Task: estimate the rev-vdW-DF2//r²SCAN+rVV10 result for AlMe2(OiPr) adsorbed on bare α-Al2O3(0001) (coverage 0.73 per nm², reacted: split into AlC4H10O (on Al and O) and CH3 (on Al), 1 Al-C bond opened) (remark: not checked against measurements; counts from the monomer, though the vapour can be largely dimers; other products may be lower).
Answer: reactive adsorption energy from the gas (negative if exothermic) -4.66 eV

Task: estimate the HSE06-D3//r²SCAN+rVV10 result for RuO4 adsorbed on H-terminated Si(100)-(2×1) with one H per dimer atom (coverage 0.85 per nm², reacted: split into RuO2 (on Si) and 2 × O (on Si), 2 Ru-O bonds opened) (remark: not checked against measurements; other products may be lower).
Answer: reactive adsorption energy from the gas (negative if exothermic) -8.24 eV

Q: What does rev-vdW-DF2//r²SCAN+rVV10 give for GeCl4 on the bare p(2×2)-reconstructed Ge(100) surface with buckled dimers (coverage 0.78 per nm², reacted: split into GeCl2 (on Ge) and 2 × Cl (on Ge), 2 Ge-Cl bonds opened) (remark: the same calculation in r2SCAN+rVV10 missed its lab check; other products may be lower)?
A: The reactive adsorption energy from the gas (negative if exothermic) is -2.88 eV.

Q: What does ωB97M-V//r²SCAN+rVV10 give for CF2 adsorbed on 4H-SiC(0001), with one H on each top Si atom (coverage 1.02 per nm², reacted: CHF2 (with H from the surface, on Si)) (remark: not checked against measurements; other products may be lower)?
A: The reactive adsorption energy from the gas (negative if exothermic) is -2.36 eV.

Q: What does vdW-DF2 give for Mo(C6H6)2 adsorbed on Mo(110)-(2×1)-O with 0.5 ML O in threefold hollows (coverage 0.89 per nm², reacted: split into MoC6H6 (on Mo and O) and C6H6 (unbound), 6 Mo-C bonds opened) (remark: not checked against measurements; other products may be lower)?
A: The reactive adsorption energy from the gas (negative if exothermic) is -2.68 eV.

Task: estimate the rev-vdW-DF2//r²SCAN+rVV10 result for NO on H-terminated Si0.5Ge0.5(100)-(2×1), with one H per dimer atom (coverage 0.82 per nm², reacted: its N on 1 Ge and 1 Si, inserted into a surface bond, and in the surface 1 Ge-Si bond opened) (remark: not checked against measurements; one random arrangement of the alloy; other products may be lower).
Answer: reactive adsorption energy from the gas (negative if exothermic) -1.07 eV

Task: estimate the ωB97M-V//r²SCAN+rVV10 result for MeNH2 adsorbed on hydroxylated anatase TiO2(001), with 4.7 terminal OH per nm² (coverage 0.78 per nm², reacted: CH6N (with H from the surface, unbound)) (remark: not checked against measurements; the real surface's reconstruction is left out; other products may be lower).
Answer: reactive adsorption energy from the gas (negative if exothermic) -1.04 eV

Task: estimate the ωB97M-V//r²SCAN+rVV10 result for ZrCp(NMe2)3 adsorbed on dried amorphous SiO2, with strained, exposed Si and 1.4 free OH per nm² (coverage 0.69 per nm², reacted: split into ZrC9H17N2 (on O) and C2H6N (on Si), 1 Zr-N bond opened) (remark: the same calculation in r2SCAN+rVV10 missed its lab check; one small patch, and a learned potential made the glass; the surface is metastable, as it has a lower form; other products may be lower).
Answer: reactive adsorption energy from the gas (negative if exothermic) -4.02 eV

Task: estimate the vdW-DF2 result for HCl on clean Cu(100) (coverage 0.99 per nm², reacted: split into Cl (on Cu) and H (on Cu), 1 Cl-H bond opened) (remark: the same calculation in r2SCAN+rVV10 missed its lab check; other products may be lower).
Answer: reactive adsorption energy from the gas (negative if exothermic) -1.01 eV

Task: estimate the rev-vdW-DF2//r²SCAN+rVV10 result for O3 on clean In0.5Ga0.5As(110) (coverage 0.69 per nm², reacted: split into O2 (on As and Ga) and O (on As and Ga), 1 O-O bond opened) (remark: the same calculation in r2SCAN+rVV10 missed its lab check; the alloy is an ordered stand-in; other products may be lower).
Answer: reactive adsorption energy from the gas (negative if exothermic) -4.39 eV

Q: What does rev-vdW-DF2 give for N2O on clean Ru(0001) (coverage 0.99 per nm², reacted: split into N2 (on Ru) and O (on Ru), 1 N-O bond opened) (remark: the same calculation in r2SCAN+rVV10 missed its lab check; other products may be lower)?
A: The reactive adsorption energy from the gas (negative if exothermic) is -4.03 eV.

Task: estimate the RPBE-D3//r²SCAN+rVV10 result for SiHMe3 adsorbed on bare monoclinic ZrO2(-111) (coverage 0.75 per nm², reacted: split into SiC3H9 (on O) and H (on Zr), 1 Si-H bond opened) (remark: not checked against measurements; other products may be lower).
Answer: reactive adsorption energy from the gas (negative if exothermic) -1.07 eV

Q: What does r²SCAN+rVV10 give for SiCl4 on Pt(111) precovered with 0.25 ML O in fcc sites, (2×2) cell (coverage 0.94 per nm², reacted: split into SiCl3 (on O and Pt) and Cl (on Pt), 1 Si-Cl bond opened) (remark: not checked against measurements; other products may be lower)?
A: The reactive adsorption energy from the gas (negative if exothermic) is -1.81 eV.

Task: estimate the RPBE-D3//r²SCAN+rVV10 result for HCOOH adsorbed on bare AlN(10-10) (coverage 1.08 per nm², reacted: split into CHO2 (on Al) and H (on N), 1 O-H bond opened) (remark: not checked against measurements; other products may be lower).
Answer: reactive adsorption energy from the gas (negative if exothermic) -3.84 eV

Task: estimate the vdW-DF2 result for AlMe3 adsorbed on bare Co(0001) (coverage 1.19 per nm², reacted: split into AlCH3 (on Co) and 2 × CH3 (on Co), 2 Al-C bonds opened) (remark: the same calculation in r2SCAN+rVV10 missed its lab check; counts from the monomer, though the vapour can be largely dimers).
Answer: reactive adsorption energy from the gas (negative if exothermic) -0.43 eV

Q: What does r²SCAN+rVV10 give for SiF4 adsorbed on the clean Si-Co-Si-terminated CoSi2(111) surface (coverage 0.91 per nm², reacted: split into SiF3 (on Co) and F (on Si), 1 Si-F bond opened) (remark: not checked against measurements; other products may be lower)?
A: The reactive adsorption energy from the gas (negative if exothermic) is -0.83 eV.

Task: estimate the HSE06-D3//r²SCAN+rVV10 result for CF2(ads) on bare β-phase Ga2O3(010) (coverage 0.73 per nm², reacted: split into CF (on Ga and O) and F (on Ga), 1 C-F bond opened) (remark: not checked against measurements; the surface is metastable, as it has a lower form; other products may be lower).
Answer: reactive adsorption energy from the gas (negative if exothermic) -4.39 eV

Q: What does vdW-DF2 give for ZrCp(NMe2)3 adsorbed on TiN(111), with a full layer of O in the places of the next N, and H on one O in three (coverage 0.62 per nm², reacted: ZrC11H24N3 (with H from the surface, unbound)) (remark: not checked against measurements; an idealized termination; other products may be lower)?
A: The reactive adsorption energy from the gas (negative if exothermic) is -1.62 eV.

Task: estimate the RPBE-D3//r²SCAN+rVV10 result for SiCl4 adsorbed on GaN(10-10), with one NH2 on each top Ga and one H on each top N (coverage 1.01 per nm², reacted: split into SiNH2Cl3 (with NH2 from the surface, unbound) and Cl (on Ga), 1 Si-Cl bond opened) (remark: not checked against measurements; other products may be lower).
Answer: reactive adsorption energy from the gas (negative if exothermic) -1.43 eV

Q: What does r²SCAN+rVV10 give for SiH3 on clean Ir(111) (coverage 0.98 per nm², reacted: split into SiH (on Ir) and 2 × H (on Ir), 2 Si-H bonds opened) (remark: this method missed its lab check; other products may be lower)?
A: The reactive adsorption energy from the gas (negative if exothermic) is -4.89 eV.

Task: estimate the HSE06-D3//r²SCAN+rVV10 result for SiMe3Cl adsorbed on fluorinated bixbyite Y2O3(111), with 3.1 bridging F per nm² (coverage 0.52 per nm², reacted: split into SiC3H9 (on O) and Cl (on Y), 1 Si-Cl bond opened) (remark: not checked against measurements; other products may be lower).
Answer: reactive adsorption energy from the gas (negative if exothermic) -2.29 eV

Task: estimate the r²SCAN+rVV10 result for CO on an a-Si3N4 slab with 4.3 NH2 and 4.3 NH per nm² (coverage 0.86 per nm², reacted: its C on 1 N and 1 Si, inserted into a surface bond, and in the surface 1 Si-N bond opened) (remark: not checked against measurements; one small patch, and a learned potential made the glass; the surface is metastable, as it has a lower form; other products may be lower).
Answer: reactive adsorption energy from the gas (negative if exothermic) -0.94 eV

Q: What does rev-vdW-DF2 give for Hf(NMe2)4 adsorbed on bare RuO2(110) (coverage 0.85 per nm², reacted: its Hf on 3 O and 1 Ru, 2 of its N on 1 Ru, rearranged, and in the adsorbate 1 N-N bond formed) (remark: the same calculation in r2SCAN+rVV10 missed its lab check; other products may be lower)?
A: The reactive adsorption energy from the gas (negative if exothermic) is -4.48 eV.

Task: estimate the ωB97M-V//r²SCAN+rVV10 result for Zr(NMe2)4 adsorbed on amorphous InGaZnO4 with 6.9 OH per nm² (coverage 0.86 per nm², reacted: ZrC8H25N4 (with H from the surface, on Ga and O)) (remark: not checked against measurements; one small patch, and a learned potential made the glass; the surface is metastable, as it has a lower form; other products may be lower).
Answer: reactive adsorption energy from the gas (negative if exothermic) -3.99 eV

Task: estimate the RPBE-D3//r²SCAN+rVV10 result for WCl6 adsorbed on hydroxylated monoclinic HfO2(-111), with 2.3 terminal OH and 2.3 bridging OH per nm² (coverage 0.76 per nm², reacted: split into WCl5 (on Hf and O) and Cl (on Hf), 1 W-Cl bond opened) (remark: not checked against measurements; other products may be lower).
Answer: reactive adsorption energy from the gas (negative if exothermic) -2.83 eV

Q: What does r²SCAN+rVV10 give for SiF4 adsorbed on a bare NiSi(010) slab, Pnma convention with the shortest lattice constant along b (coverage 0.89 per nm², reacted: split into SiF3 (on Si) and F (on Si), 1 Si-F bond opened) (remark: not checked against measurements; the thin slab distorts; the surface is metastable, as it has a lower form; other products may be lower)?
A: The reactive adsorption energy from the gas (negative if exothermic) is -1.39 eV.

Q: What does HSE06-D3//r²SCAN+rVV10 give for fluorinated wz-ZnO(10-10) (11.9 F/nm²) with adsorbed HfCl4 (coverage 0.75 per nm², reacted: split into HfCl3 (on F, O and Zn) and Cl (on Zn), 1 Hf-Cl bond opened) (remark: not checked against measurements; the surface is metastable, as it has a lower form; other products may be lower)?
A: The reactive adsorption energy from the gas (negative if exothermic) is -2.84 eV.

Q: What does r²SCAN+rVV10 give for N on freestanding ML-WS2 (coverage 0.72 per nm², reacted: NS (with S from the surface, on W)) (remark: not checked against measurements; other products may be lower)?
A: The reactive adsorption energy from the gas (negative if exothermic) is -2.68 eV.

Q: What does HSE06-D3//r²SCAN+rVV10 give for H2S on GaAs(110) with OH on all top Ga sites and H on all top As sites, one per site (coverage 0.74 per nm², reacted: split into SH (on Ga) and H (on O), 1 S-H bond opened) (remark: not checked against measurements; the surface is metastable, as it has a lower form; other products may be lower)?
A: The reactive adsorption energy from the gas (negative if exothermic) is -0.64 eV.

Q: What does optB88-vdW give for octafluorocyclobutane adsorbed on bare C54-TiSi2(001) (coverage 0.64 per nm², reacted: split into F (on Ti), C4F5 (on Ti) and 2 × F (on Si and Ti), 3 C-F bonds opened) (remark: not checked against measurements; the thin slab distorts; the surface is metastable, as it has a lower form; other products may be lower)?
A: The reactive adsorption energy from the gas (negative if exothermic) is -6.62 eV.